DFT (r2SCAN) run on TiMn2Rh (space group P4mm, #99) finished: site magnetic moment (max.) = 3.91 μB, saturation magnetic polarisation Js = 0.01 T, abs((N_↑ − N_↓)/(N_↑ + N_↓)) at EF = 2 %
r2SCAN+U run on CrP2O7 (space group P21) finished: ΔHf = -2.3 eV atom⁻¹
DFT (r2SCAN) run on NiTa2O6 (nickel tantalate) (space group P42/mnm, #136) finished: shear modulus = 95 GPa, Young's modulus = 247 GPa
DFT (PBEsol) run on Zr3O (space group R-3m, #166), (12-32) slab finished: surface formation energy = 1.9 J m-2
a photovoltaic cell's simulation (drift-diffusion, with HSE06's gap and AMSET on r2SCAN's bands) run on InAl2As3 (space group Imm2), light: lamp, lifetime: 1, gap: HSE06, bands: semilocal finished: power conversion efficiency under lamp illumination = 26.0 %, open-circuit voltage under lamp illumination = 0.90 V, short-circuit current per unit incident power under lamp illumination = 365 mA/W, fill factor under lamp illumination = 79 %
DFT (r2SCAN) run on Mo6Co5Si7 (space group Ama2, #40), (001) slab, no spin finished: surface formation energy = 2.5 J m-2
DFT (r2SCAN) run on SrSc2O2 (space group R-3m) finished: site magnetic moment (max.) = 0.30 μB, saturation magnetic polarisation Js = 0.00 T, abs((N_↑ − N_↓)/(N_↑ + N_↓)) at EF = 0.00 %, energy of the lowest non-ferromagnetic order relative to the ferromagnetic state = -7 meV per magnetic atom
linear response in r2SCAN run on Nb2AlC MAX phase finished: electron-phonon coupling constant λ (r2SCAN) = 0.35
r2SCAN+rVV10 run on La3GaP4 (space group P21/m, #11) finished: density ρ = 5.19 g/cm^3, signed distance to the hull of all other phases (positive above) = 47 meV atom⁻¹, atomization energy per atom = 5.18 eV atom⁻¹, DOS at EF = 0.03 per eV per atom
r2SCAN+rVV10 run on Ba2Zn2Be2Mn2As2Te5 (space group I-4m2), (118) surface finished: surface formation energy = 0.7 J m-2
r2SCAN+U run on Fe3GaO6 (space group R32, #155) finished: site magnetic moment (max.) = 3.95 μB, saturation magnetic polarisation Js = 0.00 T, energy of the lowest non-ferromagnetic order relative to the ferromagnetic state = -240 meV per magnetic atom
DFT (r2SCAN) run on MgTiWO6 (space group P3, #143) finished: V/N = 10 Å^3/atom